Relaxed structures from a DFT study of Ge on P's site at the P core of the 30° Shockley partial in BP (F-43m)

They can include metastable forms and reference structures, such as a clean host or a free molecule. Learned potentials proposed many of the starting structures, and made any amorphous part.

The defect in the dipole's cell (B288GeP287, charge -1), relaxed in r2SCAN:
576
Lattice="17.1489 -15.7539 0.7958 16.2748 15.7539 -0.6512 0 0 12.8304" pbc="T T T"
P 10.004 7.536 -0.246
B 11.876 8.188 -0.156
B 22.995 8.187 -0.197
B 13.822 2.942 -0.053
P 13.77 4.907 -0.103
P 19.335 4.908 -0.083
B 15.624 5.56 -0.083
B 21.172 5.57 -0.125
P 15.607 7.524 -0.095
P 21.155 7.523 -0.135
B 17.46 8.174 -0.09
P 17.466 10.137 -0.069
P 11.893 10.164 -0.136
B 13.768 10.807 -0.077
B 19.315 10.786 -0.087
P 17.544 2.288 -0.015
B 19.378 2.948 -0.04
P 19.34 12.747 -0.037
P 13.815 12.774 -0.013
B 15.689 13.43 0.012
P 10.331 -0.366 0.148
P 15.79 -0.333 0.085
B 12.126 0.313 0.074
B 17.62 0.324 0.065
B 10.367 -2.345 0.24
B 21.469 -2.281 0.212
P 23.419 -5.549 0.361
B 8.581 -5.034 0.373
B 25.289 -4.864 0.449
P 8.582 -3.124 0.368
P 25.293 -2.86 0.407
P 6.72 -5.632 0.467
B 4.9 -2.36 0.563
B 27.21 -2.253 0.729
P 4.957 -0.374 0.703
B 3.179 0.333 0.784
P 32.966 -0.336 0.926
P 3.361 2.317 0.942
B 31.15 0.335 0.97
B 5.224 2.974 0.974
P 27.367 -0.283 1.089
P 5.295 4.918 1.089
B 27.599 3.023 1.229
P 27.62 4.965 1.258
B 7.185 5.543 1.261
B 9.069 8.212 1.323
P 9.154 2.246 1.444
P 25.768 2.395 1.412
P 10.962 4.899 1.424
B 23.934 5.607 1.374
P 23.924 7.547 1.38
B 11.011 2.924 1.48
B 22.141 2.966 1.505
P 16.559 4.905 1.531
P 22.105 4.925 1.466
B 12.824 5.561 1.481
B 18.405 5.559 1.521
P 12.813 7.532 1.464
P 18.386 7.519 1.509
B 14.677 8.181 1.505
B 20.231 8.171 1.481
P 14.689 10.149 1.528
P 20.231 10.126 1.498
B 16.551 10.8 1.545
P 7.668 -0.563 1.598
B 20.405 0.332 1.642
P 14.763 2.286 1.58
P 20.317 2.296 1.564
B 16.606 2.942 1.577
P 16.592 12.767 1.603
B 18.449 13.425 1.595
B 16.823 -12.773 1.747
P 13.024 -0.342 1.712
P 18.574 -0.33 1.672
P 24.076 -0.275 1.668
B 9.375 0.289 1.716
B 14.855 0.323 1.68
P 14.968 -13.433 1.755
P 16.868 -10.808 1.806
B 18.729 -10.155 1.824
P 18.745 -8.187 1.848
B 15.035 -7.53 1.843
P 15.02 -5.57 1.832
B 16.865 -4.913 1.822
P 11.287 -2.979 1.847
P 16.822 -2.951 1.775
B 13.112 -2.306 1.788
B 18.665 -2.293 1.772
B 13.186 -10.14 1.854
P 13.19 -8.186 1.872
B 20.608 -7.534 1.889
P 20.601 -5.564 1.872
B 11.32 -4.939 1.886
B 22.462 -4.901 1.93
P 22.43 -2.929 1.863
B 24.283 -2.232 1.922
P 24.352 -8.217 2.031
B 9.498 -7.565 1.969
P 9.491 -5.623 1.974
B 7.658 -2.455 1.956
B 25.763 0.535 1.988
P 26.232 -5.551 2.096
B 5.799 -4.984 2.094
P 5.81 -3.041 2.125
B 28.116 -4.921 2.252
P 28.154 -2.949 2.32
B 6.016 0.223 2.25
B 30.056 -2.313 2.395
P 2.27 -0.338 2.373
B 0.451 0.332 2.419
P 30.244 -0.333 2.559
B 28.466 0.338 2.636
Ge 6.223 2.262 2.631
P 28.513 2.332 2.777
P 8.15 4.865 2.912
B 26.699 5.616 2.883
B 8.208 2.886 2.972
B 24.839 3.114 2.978
P 24.84 5.014 2.973
B 10.009 5.561 2.994
P 10.01 7.544 2.961
B 23.001 8.18 3.012
P 11.962 2.276 3.142
P 23.056 2.333 3.113
P 13.767 4.906 3.105
P 19.339 4.907 3.124
B 15.622 5.559 3.125
B 21.178 5.568 3.082
P 15.607 7.524 3.113
P 21.158 7.523 3.073
B 11.879 8.195 3.053
B 17.461 8.176 3.117
P 17.469 10.139 3.138
P 11.893 10.17 3.074
B 13.767 10.81 3.135
B 19.321 10.791 3.12
B 23.09 0.354 3.218
P 17.549 2.288 3.192
B 13.813 2.939 3.161
B 19.384 2.946 3.167
P 13.81 12.777 3.2
P 19.356 12.754 3.17
B 15.682 13.431 3.224
P 17.731 -13.437 3.34
P 15.807 -0.332 3.288
P 21.303 -0.317 3.281
B 12.066 0.313 3.303
B 17.639 0.325 3.268
B 14.073 -12.762 3.385
B 19.606 -12.778 3.364
P 14.102 -10.801 3.438
P 19.652 -10.813 3.429
B 15.95 -10.148 3.421
P 15.961 -8.185 3.443
B 17.814 -7.531 3.447
P 17.801 -5.568 3.435
B 14.09 -4.919 3.436
P 14.05 -2.959 3.393
P 19.612 -2.949 3.401
B 15.884 -2.296 3.367
B 21.458 -2.28 3.422
P 10.229 -0.373 3.374
B 21.527 -10.171 3.49
P 10.427 -8.201 3.548
P 21.545 -8.195 3.509
B 12.266 -7.536 3.488
P 12.253 -5.583 3.478
B 19.654 -4.912 3.455
B 10.352 -2.33 3.454
B 23.416 -7.54 3.6
P 23.421 -5.551 3.567
B 8.555 -4.964 3.592
P 8.54 -3.004 3.587
P 25.305 -2.873 3.608
P 6.718 -5.625 3.677
B 25.294 -4.87 3.654
B 4.932 -2.358 3.784
B 27.234 -2.265 3.919
P 5.082 -0.381 3.869
B 25.8 0.531 3.873
B 3.254 0.327 3.965
P 27.478 -0.297 4.188
P 32.944 -0.335 4.156
B 31.124 0.334 4.204
P 3.376 2.312 4.172
B 5.234 2.972 4.291
P 5.299 4.919 4.321
B 27.614 3.029 4.407
P 25.793 2.389 4.477
P 27.624 4.967 4.457
B 7.188 5.546 4.461
B 9.068 8.213 4.531
P 10.96 4.898 4.634
B 23.933 5.609 4.608
P 23.924 7.548 4.605
P 9.142 2.245 4.651
B 11.004 2.921 4.712
B 22.137 2.968 4.723
P 16.56 4.905 4.737
P 22.103 4.926 4.682
B 12.823 5.559 4.69
B 18.405 5.559 4.727
P 12.814 7.531 4.672
P 18.385 7.519 4.716
B 14.677 8.18 4.712
B 20.23 8.171 4.688
P 14.691 10.147 4.735
P 20.228 10.125 4.707
P 24.181 -0.269 4.763
P 14.766 2.287 4.785
P 20.313 2.296 4.781
B 16.608 2.943 4.783
B 16.553 10.799 4.752
P 16.595 12.765 4.807
B 18.453 13.424 4.797
P 13.041 -0.342 4.9
P 18.565 -0.33 4.896
B 14.865 0.323 4.874
B 20.388 0.331 4.872
P 14.962 -13.434 4.968
B 16.819 -12.772 4.96
P 16.866 -10.807 5.016
B 18.727 -10.153 5.033
P 15.02 -5.57 5.041
B 16.864 -4.914 5.03
P 11.291 -2.98 5.047
P 16.821 -2.951 4.984
B 13.115 -2.306 4.989
B 18.662 -2.293 4.983
B 9.28 0.288 4.985
B 13.188 -10.138 5.059
P 13.192 -8.184 5.079
P 18.745 -8.186 5.056
B 15.036 -7.529 5.051
B 20.609 -7.531 5.096
P 20.604 -5.56 5.078
B 11.322 -4.94 5.088
B 22.468 -4.896 5.135
P 22.441 -2.92 5.067
B 24.306 -2.225 5.112
P 24.353 -8.215 5.237
B 9.498 -7.566 5.165
P 9.492 -5.625 5.163
P 26.23 -5.548 5.307
B 5.795 -4.988 5.309
B 7.622 -2.426 5.259
P 5.797 -3.047 5.353
B 28.11 -4.916 5.465
P 28.145 -2.939 5.537
B 5.908 0.319 5.543
B 30.04 -2.308 5.61
P 2.298 -0.341 5.555
B 0.478 0.332 5.609
P 7.611 -0.528 5.659
P 30.159 -0.324 5.794
B 28.314 0.361 5.874
P 6.175 2.282 5.856
P 28.468 2.338 5.989
P 8.127 4.874 6.114
B 26.704 5.606 6.089
B 8.12 2.877 6.15
B 24.901 2.961 6.177
P 24.873 4.933 6.175
B 10.003 5.549 6.201
P 10.005 7.538 6.168
B 22.995 8.187 6.22
P 11.979 2.279 6.348
P 23.082 2.314 6.314
P 13.771 4.908 6.313
P 19.335 4.908 6.332
B 15.625 5.561 6.334
B 21.172 5.57 6.29
P 15.608 7.525 6.321
P 21.155 7.524 6.28
B 11.877 8.189 6.26
B 17.461 8.176 6.325
P 17.467 10.139 6.347
P 11.893 10.165 6.279
B 13.768 10.807 6.339
B 19.317 10.79 6.329
B 23.226 0.359 6.399
P 17.544 2.288 6.401
B 13.823 2.943 6.37
B 19.378 2.948 6.376
P 13.815 12.774 6.402
P 19.342 12.753 6.38
B 15.688 13.43 6.427
P 17.728 -13.437 6.548
P 15.79 -0.333 6.5
P 21.376 -0.319 6.469
B 12.127 0.314 6.49
B 17.62 0.324 6.48
B 14.051 -12.768 6.596
B 19.591 -12.781 6.569
P 14.094 -10.804 6.647
P 19.652 -10.811 6.635
B 15.946 -10.15 6.629
P 17.803 -5.567 6.642
B 14.086 -4.919 6.644
P 14.044 -2.958 6.601
P 19.617 -2.945 6.607
B 15.879 -2.297 6.576
B 21.469 -2.28 6.627
P 10.333 -0.366 6.559
B 21.525 -10.152 6.699
P 15.96 -8.186 6.651
P 21.542 -8.184 6.72
B 12.263 -7.538 6.695
B 17.814 -7.531 6.655
P 12.248 -5.583 6.687
B 19.657 -4.91 6.662
B 10.367 -2.343 6.657
P 10.422 -8.2 6.755
B 23.416 -7.537 6.807
P 23.419 -5.548 6.776
B 8.578 -5.026 6.792
P 8.578 -3.113 6.786
P 25.293 -2.86 6.822
P 6.72 -5.631 6.883
B 25.289 -4.863 6.864
B 4.905 -2.348 6.987
B 27.21 -2.253 7.144
P 4.958 -0.351 7.113
B 3.175 0.332 7.201
P 32.966 -0.337 7.34
B 31.15 0.335 7.385
P 3.362 2.311 7.373
P 27.367 -0.283 7.505
B 5.269 2.949 7.457
P 5.303 4.923 7.518
B 27.599 3.023 7.644
P 27.619 4.964 7.673
B 7.188 5.552 7.672
B 9.069 8.212 7.738
P 9.142 2.241 7.845
P 25.768 2.395 7.826
P 10.961 4.901 7.839
B 23.935 5.606 7.789
P 23.924 7.546 7.795
B 11.002 2.928 7.905
B 22.142 2.966 7.92
P 16.56 4.905 7.947
P 22.106 4.924 7.881
B 12.824 5.561 7.897
B 18.405 5.56 7.936
P 12.813 7.532 7.88
P 18.386 7.519 7.925
B 14.677 8.181 7.92
B 20.231 8.172 7.896
P 14.689 10.149 7.944
P 20.231 10.127 7.913
P 7.672 -0.54 8.009
P 14.765 2.287 7.997
P 20.318 2.296 7.979
B 16.607 2.942 7.994
B 16.55 10.8 7.961
P 16.591 12.766 8.019
B 18.447 13.424 8.011
P 13.025 -0.343 8.127
P 18.574 -0.33 8.086
P 24.076 -0.275 8.083
B 9.384 0.292 8.13
B 14.855 0.323 8.095
B 20.405 0.332 8.057
P 14.964 -13.433 8.171
B 16.817 -12.772 8.164
P 16.866 -10.807 8.222
B 18.727 -10.153 8.24
P 15.02 -5.57 8.247
B 16.865 -4.913 8.236
P 16.822 -2.951 8.19
B 13.112 -2.306 8.203
B 18.665 -2.293 8.187
B 13.185 -10.14 8.269
P 13.19 -8.186 8.287
P 18.744 -8.185 8.264
B 15.035 -7.53 8.258
B 20.606 -7.528 8.306
P 20.6 -5.56 8.288
B 11.32 -4.939 8.301
B 22.462 -4.9 8.345
P 11.287 -2.979 8.263
P 22.431 -2.928 8.279
B 24.283 -2.232 8.337
P 24.352 -8.21 8.445
B 9.498 -7.564 8.383
P 9.49 -5.622 8.388
B 7.649 -2.437 8.378
B 25.763 0.536 8.402
P 26.233 -5.55 8.512
B 5.799 -4.983 8.51
P 5.81 -3.037 8.541
B 28.116 -4.921 8.667
P 28.154 -2.949 8.735
B 6.026 0.295 8.692
B 30.056 -2.314 8.81
P 2.267 -0.343 8.788
B 0.449 0.331 8.834
P 30.244 -0.334 8.974
P 6.211 2.261 9.044
B 28.466 0.338 9.051
P 28.511 2.333 9.192
P 8.131 4.869 9.321
B 26.699 5.616 9.297
B 8.131 2.866 9.359
B 24.84 3.114 9.393
P 24.84 5.014 9.388
B 10.005 5.548 9.408
P 10.004 7.538 9.377
B 23.002 8.178 9.426
P 23.057 2.333 9.529
P 13.767 4.906 9.521
P 19.34 4.907 9.539
B 15.622 5.559 9.541
B 21.178 5.568 9.497
P 15.607 7.524 9.528
P 21.158 7.523 9.487
B 11.876 8.189 9.469
B 17.461 8.176 9.532
P 11.891 10.167 9.489
B 13.765 10.808 9.55
B 19.323 10.792 9.535
B 23.091 0.354 9.633
P 11.959 2.276 9.557
P 17.551 2.288 9.607
B 13.812 2.94 9.576
B 19.385 2.946 9.582
P 17.47 10.14 9.553
P 13.809 12.775 9.615
P 19.358 12.757 9.584
B 15.681 13.43 9.639
P 15.807 -0.333 9.704
P 21.304 -0.317 9.696
B 12.066 0.313 9.718
B 17.639 0.325 9.684
P 17.724 -13.438 9.754
B 14.069 -12.761 9.801
B 19.598 -12.778 9.779
P 19.65 -10.811 9.844
B 15.949 -10.147 9.836
P 17.8 -5.566 9.85
P 14.05 -2.959 9.808
P 19.611 -2.947 9.816
B 15.884 -2.297 9.782
B 21.458 -2.279 9.838
P 10.23 -0.373 9.791
P 14.101 -10.8 9.853
B 21.526 -10.164 9.905
P 15.96 -8.184 9.858
P 21.544 -8.188 9.924
B 12.266 -7.536 9.902
B 17.813 -7.53 9.862
P 12.253 -5.583 9.893
B 14.09 -4.919 9.851
B 19.653 -4.909 9.87
B 10.351 -2.33 9.868
P 10.427 -8.202 9.962
B 23.416 -7.537 10.015
P 23.421 -5.549 9.983
B 8.554 -4.963 10.005
P 8.539 -3.002 10.003
P 25.305 -2.873 10.024
P 6.718 -5.627 10.091
B 25.295 -4.869 10.069
B 4.939 -2.352 10.192
B 27.235 -2.265 10.334
P 5.079 -0.373 10.302
B 25.8 0.531 10.289
B 3.247 0.321 10.38
P 27.478 -0.297 10.604
P 32.943 -0.337 10.571
B 31.123 0.334 10.619
P 3.374 2.303 10.572
B 5.275 2.938 10.637
P 5.308 4.918 10.721
B 27.614 3.029 10.823
P 25.793 2.389 10.892
P 27.624 4.968 10.872
B 7.189 5.549 10.879
B 9.068 8.213 10.947
P 10.955 4.894 11.049
B 23.934 5.608 11.023
P 23.924 7.547 11.019
P 9.114 2.231 11.07
B 10.989 2.919 11.115
B 22.137 2.968 11.138
P 22.104 4.926 11.097
B 12.821 5.557 11.105
B 18.405 5.559 11.142
P 12.812 7.529 11.087
P 18.385 7.518 11.131
B 14.676 8.179 11.127
B 20.23 8.17 11.103
P 14.69 10.146 11.15
P 20.228 10.123 11.122
P 24.181 -0.269 11.179
P 14.768 2.287 11.198
P 20.314 2.296 11.196
B 16.609 2.943 11.197
P 16.56 4.905 11.152
B 16.552 10.798 11.167
P 16.595 12.764 11.222
B 18.452 13.422 11.212
P 13.041 -0.342 11.315
P 18.565 -0.33 11.312
B 14.865 0.323 11.289
B 20.388 0.331 11.287
P 14.958 -13.433 11.382
B 16.813 -12.771 11.373
P 16.864 -10.806 11.43
B 18.726 -10.151 11.448
B 16.864 -4.913 11.446
P 16.821 -2.951 11.4
B 13.116 -2.306 11.404
B 18.662 -2.293 11.399
B 9.274 0.278 11.403
B 13.188 -10.137 11.474
P 13.191 -8.184 11.495
P 18.745 -8.184 11.47
B 15.035 -7.529 11.467
B 20.607 -7.525 11.51
P 15.02 -5.57 11.456
P 20.602 -5.557 11.492
B 11.322 -4.94 11.502
P 11.292 -2.981 11.462
P 22.441 -2.92 11.482
B 24.306 -2.225 11.528
B 9.499 -7.567 11.579
P 9.493 -5.628 11.575
B 22.468 -4.895 11.551
P 24.353 -8.212 11.652
P 26.23 -5.548 11.722
B 5.795 -4.991 11.72
B 7.623 -2.434 11.675
P 5.797 -3.052 11.765
B 28.11 -4.916 11.88
P 28.144 -2.939 11.952
B 30.04 -2.308 12.025
P 2.296 -0.343 11.976
B 0.477 0.331 12.022
B 5.91 0.311 11.97
P 7.611 -0.541 12.085
P 30.158 -0.324 12.21
B 28.314 0.361 12.289
P 6.172 2.278 12.261
P 28.468 2.338 12.405
P 8.125 4.87 12.533
B 26.704 5.606 12.504
B 8.114 2.875 12.578
B 24.901 2.962 12.593
P 24.873 4.934 12.591
B 10.002 5.547 12.617
P 23.082 2.314 12.73
B 23.226 0.358 12.815
P 11.977 2.277 12.757
P 21.376 -0.319 12.884
P 17.729 -13.437 12.952
B 14.051 -12.768 13.012
B 19.592 -12.781 12.978
P 19.652 -10.811 13.047
B 15.946 -10.15 13.045
P 14.044 -2.958 13.017
P 19.617 -2.945 13.022
B 15.879 -2.297 12.991
P 14.094 -10.804 13.062
B 21.525 -10.153 13.108
P 15.96 -8.186 13.066
P 21.543 -8.184 13.125
B 12.263 -7.538 13.111
B 17.814 -7.531 13.07
P 12.248 -5.582 13.102
P 17.803 -5.567 13.057
B 14.086 -4.919 13.06
B 19.657 -4.91 13.078
P 10.422 -8.2 13.17
B 23.416 -7.538 13.223
